Simulation summary

Task: estimate the r2SCAN+rVV10 result for orthorhombic Sr2CdAs2 (Cmc2_1, no. 36).
Answer: density 5.10 g/cm³, energy above competing phases -73 meV/atom and cohesive energy 3.42 eV/atom

Task: estimate the revTPSS result for cubic AcPt4Hg (F-43m, no. 216).
Answer: density 17.56 g/cm³ and states at Fermi level 0.30 per eV per atom

Task: estimate the r²SCAN result for hexagonal NaHgSb (P6_3mc, no. 186).
Answer: density 7.30 g/cm³, energy above competing phases -36 meV/atom, cohesive energy 1.71 eV/atom and states at Fermi level 0.04 per eV per atom

Task: estimate the r2SCAN+rVV10 result for cubic boron monoarsenide (F-43m, no. 216).
Answer: density 5.23 g/cm³, energy above competing phases 7 meV/atom and cohesive energy 4.80 eV/atom
In the lab, BAs (F-43m) shows a density of 5.22 g/cm³ (zincblende, 300 K).